Calculated properties

* monoclinic HfO2, Nb–Mg defect pair (Nb_Hf–Mg_Hf), ground-state configuration in each charge state: DD-r²SCAN (remark: not checked against measurements) relaxation volume (charge -1, Fermi level at the valence band top) -2.9 Å³, relaxation volume (charge -1, Fermi level at the conduction band bottom) -4.2 Å³, slope of the formation energy with tensile biaxial strain in the (001) plane (charge -1, Fermi level at the valence band top) 55 meV/%, slope of the formation energy with tensile strain under uniaxial stress along [100] (charge -1, Fermi level at the valence band top) -24 meV/%
* alpha-Al2O3 in R-3c, rhombohedral, Cl–Cl defect pair (Cl_O–Cl_O), ground-state configuration in each charge state: DFT (r2SCAN) (remark: not checked against measurements) relaxation volume (charge 0) 32.2 Å³, slope of the formation energy with tensile biaxial strain in the (001) plane (charge 0) -892 meV/%, slope of the formation energy with tensile strain under uniaxial stress along [100] (charge 0, minimum over orientations) -339 meV/%, slope of the formation energy with tensile strain under uniaxial stress along [100] (charge 0, maximum over orientations) -289 meV/%